Calculated properties

1. calcium hafnium tungsten sulfide CaHf2W2S6 (space group P4/mmm), lattice fixed to that of BaHf2W2S6: PBEsol calculated band gap 0.00 eV
2. indium gallium arsenide InGaAs2 (space group P3m1): PBEsol (remark: doubtful) elastic constant C44 26.40 GPa, Poisson's ratio (Hill average) 0.282, Vickers hardness (empirical estimate) 4.632 GPa, longitudinal speed of sound in a polycrystal 4.307 km/s, transverse speed of sound in a polycrystal 2.371 km/s, elastic Debye temperature 267.5 K
3. NaCuH2S2 (space group Pccm): HSE06 calculated smallest direct gap 2.983 eV
4. copper thallium tin phosphide CuTlSn2P4 (space group I-4): PBEsol formation energy -0.03 eV per atom